Simulation summary

Y₃Al [No. 221] | r²SCAN | electrons per atom (filled shells, Y 4d): 2.1 | band centre from the Fermi level (filled shells, Y 4d): -1.23 eV | electrons per atom (filled shells, Al 3p): 2.5 | band centre from the Fermi level (filled shells, Al 3p): -1.59 eV
Sc₂Pt₃ [No. 43] | r²SCAN | formation energy: -1.19 eV/atom
HfFe₆Zn₆ [No. 71] | r²SCAN | states at the Fermi level per eV per atom of its element (Hf 5d): 0.71 | states at the Fermi level per eV per atom of its element (Fe 3d): 0.67 | states at the Fermi level per eV per atom of its element (Zn 3d): 0.016
TiOCl [No. 59] | HSE06 | calculated band gap: 2.33 eV; vs expt.: band gap = 1.8 eV
Ni7ZnSb2As2 [I4/mmm] | r²SCAN | nearest neighbours (Ni–As): 2.30 Å | nearest neighbours (Ni–Ni): 2.51 Å | nearest neighbours (Ni–Zn): 2.51 Å | nearest neighbours (Ni–Sb): 2.58 Å
Rh₄Cu₂B₃ [No. 38] | r²SCAN | elastic constant (C11): 450 GPa | elastic constant (C12): 161 GPa | elastic constant (C13): 171 GPa | elastic constant (C22): 395 GPa | elastic constant (C23): 182 GPa | elastic constant (C33): 296 GPa
NbRhZn₂ [No. 216] | r²SCAN | absorption of a small sphere in water (400 to 700 nm): 10 μm²/μm³ | absorption of a small sphere in water (700 to 1350 nm): 1.3 μm²/μm³
Co2IrSi [F-43m] | r²SCAN | calculated band gap: 0.00 eV
KAlSiS₄ [No. 82] | r2SCAN+rVV10 | mean electron effective mass: 2.30 m_e
Sr₂PtTeO₆ [No. 12] | r²SCAN | electron mass (along b): 1.4 m_e | electron mass (along c): 2.2 m_e | electron mass (normal to the bc plane): 19 m_e
BaSr2CaCu [P4/mmm] | r²SCAN | electrons per atom (filled shells, Ba 5p): 6.0 | band centre from the Fermi level (filled shells, Ba 5p): -14.43 eV | electrons per atom (filled shells, Cu 3d): 9.9 | band centre from the Fermi level (filled shells, Cu 3d): -3.24 eV
Ca2YFe3Sn2O12 [P1] | r2SCAN+U | formation energy: -2.44 eV/atom